At the DFT (PBEsol) level, tin-site aluminum in SnTe (Immm) (-2% (110) epitaxial strain, dopant fraction 1/16) shows a unit cell dimension a of 4.349 Å, a unit-cell parameter b of 4.479 Å, a unit-cell edge length c of 6.150 Å, an average bond length at the dopant site (6 nearest neighbors) of 2.975 Å and a volumetric strain based on volume per atom of -0.791 %.

According to rev-vdW-DF2, a two-dimensional (2D) nanosheet of ordered SnS₀.₅Se₁.₅ (Pc) (2 ML) (remark: doubtful) has a VBM depth below vacuum of 6.2 eV.

According to DFT (PBEsol), LuScNi2Sb2 (R3m) has a K_0 of 111 GPa.

According to DFT (r2SCAN), tetragonal GeO₂(110) surface (12.5-Å-thick slab) has a conduction band minimum below the vacuum level of 6.4 eV.

Measurements on CoPt (phase not stated) find a Young's modulus of 196.13 GPa (tempered after quenching, partly ordered). At the DFT (PBEsol) level, Bh CoPt (P-6m2) shows a near-Fermi-level density of states (DOS, window half-width ≈ 0.2 eV) of 0.993 states/eV per atom, a Fermi-surface average of v_F of 3.667 10⁵ m/s, a near-E_F spin polarization of -64.10 %, a G_H of 108.8 GPa, a modulus of elasticity (Hill average) of 285.9 GPa and a c11 of 425.2 GPa.

According to PW91, cadmium-site copper in CdSiN₂ (R3m) (1-in-7 replacement) has a calculated energy separation between the highest filled and lowest empty states of 0.000 eV.

According to MACE-MPA-0 (machine-learned potential), NiCuAl₂(110) surface (P4/mmm) (8.2-Å-thick slab) has a surface energy σ of 1.2 J/m2.

At the DFT (PBEsol) level, Si₃Ge₂Sn(11-20) surface (P3m1) (6.0-Å-thick slab passivated with hydrogen) shows a conduction band minimum below the vacuum level of 3.4 eV.